Simulation summary

* columbite-type Nb2CdO6: HSE total magnetic moment per atom 0.0 Bohr magnetons per atom
* Ca2GaGe (Amm2): r²SCAN total magnetic moment per atom 0.0 Bohr magnetons per atom
* SnMo3Nb3Ge (R3): G₀W₀@r²SCAN G0W0 band narrowing at the Fermi level (r2SCAN starting point) 0.00 %, G0W0 occupied bandwidth (r2SCAN starting point) 5.79 eV, Fermi-level renormalisation factor Z from single-shot GW on r²SCAN 0.724
* HfGeH (C2/m): r²SCAN total magnetic moment per atom 0.0 Bohr magnetons per atom
* Y2ScN3 (P-3m1): B3LYP static k value 70
* Mo3W (Pm-3n): r²SCAN bulk modulus 279 GPa
* matlockite-type PbBrF: G₀W₀@r²SCAN (with r²SCAN's spin-orbit coupling added) theoretical lowest direct G₀W₀ quasiparticle gap including SOC 4.05 eV, theoretical G0W0+SOC direct–fundamental gap difference 0.00 eV
* Zn2P2S6 (C2/m), bands: hse06, direction: fastest, kelvin: 700, field: 100, length: 50: ensemble Monte Carlo (on r²SCAN's valleys corrected by HSE06) μ_e along the field (Monte Carlo, 700 K) 52 cm2/V·s